[BEEF-vdW] rhombohedral CoPdNi₃(112̄0) surface (R3m), d_slab = 7.6 Å: magnetization M = 0.83 μB/atom
[r2SCAN meta-GGA] K2MnHgCl6 (P-1) (remark: not the ground state): magnetization M = 0.50 μB/atom
[DFT (PBEsol)] cubic SmTl(110) surface (Pm3̄m), d_slab = 11.0 Å: magnetization M = 3.05 μB/atom
[DFT (PBEsol)] rhombohedral Nb₇Fe₆(101̄1) surface (R3̄m), d_slab = 8.4 Å: magnetization M = 0.56 μB/atom
[r2SCAN meta-GGA] PtCu₂, thin film exposing the (001) face, thickness of about 11 Å, with substitution of the outermost Cu by Ni: magnetization M = 0.21 μB/atom
[r2SCAN meta-GGA] tetragonal Pd₄Ni₅ (I4/mmm): magnetization M = 0.61 μB/atom
[AM05] cubic VCrFe₂(110) surface (F4̄3m), d_slab = 4.0 Å: magnetization M = 0.61 μB/atom
[r2SCAN meta-GGA] tetragonal SrCuMnGe₂(100) surface (I4̄m2), d_slab = 8.4 Å: magnetization M = 0.79 μB/atom
[HISS] ScVO3 (R-3): magnetization M = 0.40 μB/atom
[DFT (PBEsol)] YFe4Sn6, (001) film, about 9 Å thick (on the ordered crystal's own axes), with Ge for the outermost Sn: magnetization M = 0.56 μB/atom
[AM05] tetragonal FePdAl₂(110) surface (P4/mmm), d_slab = 4.1 Å: magnetization M = 0.62 μB/atom
[DFT (PBEsol)] cubic Fe₉Se₇S (F4̄3m) (remark: doubtful): magnetization M = 0.75 μB/atom
[r2SCAN meta-GGA] monoclinic AgRh₃Ni₃Pt₂ (Cm): magnetization M = 0.75 μB/atom
[DFT (PBEsol)] orthorhombic Ti₂Co₇(001) surface (Fmmm), d_slab = 5.8 Å (remark: doubtful): magnetization M = 0.90 μB/atom
[r2SCAN+rVV10] RuRhCoAl (P3m1), (11-20) surface, 8.2 Å film: magnetization M = 0.85 μB/atom
[DFT (PBEsol)] FeCo3Pd2 (P-3m1), (10-10) surface, 4.5 Å film: magnetization M = 1.49 μB/atom
[r2SCAN+rVV10] orthorhombic CoPd₂Ni₅(001) surface (Immm), d_slab = 15.0 Å: magnetization M = 0.79 μB/atom
[DFT-LDA] TiMnSb (Pnma), (010) surface, 3.8 Å film (remark: doubtful): magnetization M = 0.67 μB/atom
[DFT (PBEsol)] rhombohedral Cr₂Rh₂C(101̄1) surface (R3̄m), d_slab = 7.0 Å: magnetization M = 0.12 μB/atom
[DFT (PBEsol)] tetragonal MoGaO₄(110) surface (I4₁md), d_slab = 4.6 Å: magnetization M = 0.17 μB/atom
[r2SCAN meta-GGA] NbNi8, (100) film, about 11 Å thick ({110} on the underlying cubic axes): magnetization M = 0.37 μB/atom
[HSE06 hybrid DFT] trigonal MnNi₃Ga₂(101̄0) surface (P3̄m1), d_slab = 10.5 Å: magnetization M = 0.97 μB/atom
[TASK] rhombohedral KRhF₆(112̄0) surface (R3̄m), d_slab = 3.8 Å: magnetization M = 0.25 μB/atom
[HSE06 hybrid DFT] tetragonal YbMn₂Ge₂(100) surface (I4/mmm), d_slab = 5.8 Å: magnetization M = 1.39 μB/atom